* Mn2WSi (space group Fm-3m, No. 225): DFT (r2SCAN) bulk elastic modulus 300 GPa
* TlGa3Mo3O11(11-20) surface (space group P6_3mc, No. 186): DFT (r2SCAN) ionisation energy 4.9 eV
* Pt2Hf7N6 (space group P-3m1, No. 164): DFT (r2SCAN) calculated bandgap energy 0.0 eV
* Zn15PdSn8O32 (space group Cmm2, No. 35): r2SCANh calculated band-gap energy (incl. SOC) 1.90 eV, theoretical density 6.51 g/cm3, energy relative to the most stable decomposition products 55 meV atom⁻¹